{"compound": "rhombohedral Au4In2Sb(10-11) surface", "space_group": "R-3m", "system": "d_slab = 6.2 Å", "method": "PBEsol", "remark": "doubtful", "D(E) averaged from about 0.2 eV below to about 0.2 eV above EF [states/eV per atom]": 0.306}
{"compound": "Al6C3N2", "space_group": "R-3m", "system": "Bi substituting for Al (next to 3 C), 1 in 18", "method": "r2SCAN", "remark": "doubtful: the moment doesn't fit the electron count, so bands are partly filled on this k-mesh", "computed max. energy gap near EF [eV]": 0.890, "computed E_LUMO − E_HOMO [eV]": 0.000}
{"compound": "In3Al4P4Sb3", "space_group": "R3m", "system": "neutral Al interstitial, 42-atom cell, from the pure elements", "method": "PET-OMat-S (machine-learned potential)", "formation enthalpy [eV]": 0.50}
{"compound": "clinopyroxene NaScGe2O6(0 0 1) surface", "system": "d_slab = 5.3 Å", "method": "HSE06", "ionization potential [eV]": 7.08}
{"compound": "monoclinic Ga4Al2As3P3", "space_group": "C2", "method": "PBEsol", "volumetric mass density [g/cm³]": 4.201, "mean nearest-neighbor separation [angstrom]": 2.385, "lattice parameter a [angstrom]": 5.558, "unit-cell parameter b [angstrom]": 16.65, "c lattice constant [angstrom]": 5.557, "∠(a, c) of the conventional cell [degrees]": 90.00}
{"compound": "tetragonal EuCo2P2(1 0 0) surface", "space_group": "I4/mmm", "system": "d_slab = 7.6 Å", "method": "PBEsol", "work function [eV]": 4.01}
{"compound": "SrMgLaIn", "system": "(110) thin film, ca. 14 Å thick, outermost indium exchanged for lead", "method": "HSE06", "D(E) averaged from about 0.2 eV below to about 0.2 eV above EF [states/eV per atom]": 0.605}
{"compound": "trigonal MgScIr2Ga2", "space_group": "P-3m1", "method": "PBEsol", "remark": "without LO-TO splitting", "highest Γ-point phonon frequency [cm⁻¹]": 367}
{"compound": "A15 Nb3Si", "space_group": "Pm-3n", "system": "Mg replacing Nb, site fraction 1/24", "method": "HSE06", "D(E) averaged from about 0.4 eV below to about 0.4 eV above EF [states/eV per atom]": 0.686}
{"compound": "tetragonal Ca4Sb2N(1 0 0) surface", "space_group": "I4/mmm", "system": "d_slab = 4.7 Å", "method": "PBEsol", "remark": "doubtful", "D(E) averaged from about 0.2 eV below to about 0.2 eV above EF [states/eV per atom]": 0.958}
{"compound": "Al2GaTe3", "space_group": "C2/m", "method": "PET-OMat-S (machine-learned potential)", "enthalpy of formation [eV per atom]": -0.24}
{"compound": "Ti3MoRh2", "space_group": "P-3m1", "method": "PET-OMat-S (machine-learned potential)", "remark": "without LO-TO splitting", "highest Γ-point phonon frequency [cm⁻¹]": 260}
{"compound": "orthorhombic Ni3Pt3Al2", "space_group": "Fmmm", "method": "r2SCAN", "enthalpy of formation [eV per atom]": -0.64}
{"compound": "monoclinic Cd5HgS3Se3", "space_group": "Cm", "method": "DD-r²SCANH", "computed max. energy gap near EF [eV]": 1.837, "computed E_LUMO − E_HOMO [eV]": 1.837}
{"compound": "cubic Ti2CrIr", "space_group": "Fm-3m", "method": "PBEsol", "computed bandgap energy [eV]": 0.00}
{"compound": "cubic Ti4Ni3PtGe4", "space_group": "P-43m", "method": "PBEsol", "computed bandgap energy [eV]": 0.33}